According to SevenNet-0 (machine-learned potential), MgSc₂CAs (No. 123) has an atomic volume of 17.0 Å^3/atom. According to DFT (r2SCAN), YAuOS (Cmme) has a heat of formation of -2.17 eV per atom. At the DFT-PBEsol level, KInCl₂ (potassium indium chloride) (No. 166) shows an elastic stiffness c44 of -3.92 GPa. According to r²SCAN+rVV10, FeGa₂ intermetallic (No. 70) has a harmonic average of the effective mass of holes over crystal directions of 0.240 m_0. According to PET-OMat-S (machine-learned potential), P₄SeTe₅ (No. 12) has a heat of formation of 0.17 eV per atom. At the hybrid DFT (HSE06) level, Ag2CdGeTe2Se2 (C2) shows a calculated bandgap of 0.73 eV. According to mBJ, LuScIn2N4 (P2/m) has a calculated E_g (direct) of 2.982 eV. At the optB88-vdW level, Li2HgGeS2Se2 (C2) shows a heat of formation of -0.78 eV per atom. At the DFT (LDA) level, CoAlSi (cobalt aluminum silicide) (No. 11) (pressure: 6 GPa) shows a density of states within about 0.2 eV of the Fermi energy of 0.467 states/eV per atom. At the hybrid DFT (HSE06) level, CsRbCd2As2 (P4mm) (remark: doubtful: it includes the strain energy of another functional's geometry) shows a heat of formation of -0.48 eV per atom. According to HSEsol, SrNiIn3 (Fmm2) has an atomic volume of 23.6 Å^3/atom. According to DFT (r2SCAN), Sr₂RuGa intermetallic (No. 160) ((0001) biaxial strain, ε = -1.5%) has a density of states within about 0.2 eV of the Fermi energy of 0.743 states/eV per atom, a ⟨v_F⟩ of 4.064 10⁵ m/s, a ΔE vs. the undeformed cell of 5.108 meV/atom and a half-trace of the in-plane stress tensor (compression negative) of -1.840 GPa. At the SOGGA level, Cu₂O (copper oxide) (No. 224) shows a lowest optical phonon frequency at Γ (imaginary shown as negative) of 67.02 1/cm. According to hybrid DFT (HSE06), CaMg₂S₃ (calcium magnesium sulfide) (No. 71) has a calculated E_g (direct) of 4.165 eV. At the DFT (r2SCAN) level, AlB₂As₃ (No. 119) (pressure: 10 GPa) shows a ΔV/V of -7.412 %. According to DFT (LDA), Zn₂HgSe₂Te (No. 8) has an atomic volume of 25.6 Å^3/atom. According to DFT-PBEsol, scheelite-type YAsO₄ has an elastic stiffness c13 of 98.50 GPa, an elastic stiffness c33 of 225.1 GPa, an elastic stiffness c44 of 67.46 GPa, a polycrystalline Poisson's ratio ν (Hill average) of 0.298, a speed of sound (longitudinal, polycrystalline) of 6.830 km/s and a transverse acoustic velocity v_T in polycrystalline form of 3.665 km/s. At the DFT (r2SCAN) level, Be₂CdZn₂S₅ (beryllium cadmium zinc sulfide) (No. 160) shows a crystallographic density D_x of 3.781 g/cm³, an avg. NN distance r_NN of 2.216 angstrom, an a of 3.716 angstrom, a cell parameter along the c axis of 46.43 angstrom and a d_avg (S site to first-shell neighbours) of 2.269 angstrom. At the SCAN level, LaTi₂Zn₄ intermetallic (No. 139) shows a density of states within about 0.2 eV of the Fermi energy of 0.613 states/eV per atom. At the hybrid DFT (HSE06) level, LiCu6In (P-6m2) shows a calculated bandgap of 0.00 eV. At the WC level, Sr2Mg2PdPtSi4 (C222) (+2.25% biaxial strain in the (100) plane) shows a calculated bandgap of 0.00 eV. At the DFT (r2SCAN) level, Ga4PN3 (P63mc) shows a crystallographic density D_x of 5.487 g/cm³, an avg. NN distance r_NN of 2.015 angstrom, an a of 6.705 angstrom, a cell parameter along the c axis of 5.470 angstrom, an average distance from N to its 4 nearest neighbors of 1.990 angstrom and an average distance from P to its 4 nearest neighbors of 2.266 angstrom. At the PET-OMat-S+D3(BJ) (machine-learned potential) level, YMoN₃ (yttrium molybdenum nitride) (No. 26) (remark: without LO-TO splitting) shows a highest phonon wavenumber at q = 0 (without LO–TO splitting) of 904 1/cm. At the DFT (LDA) level, GeBi₂S₄ (No. 166) shows a lowest optical phonon frequency at Γ (imaginary shown as negative) of 38.28 1/cm.